Computed values

Ba3AlAs3 (Cmce) by PBEsol → longest Al bond length in the first coordination shell 2.512 Å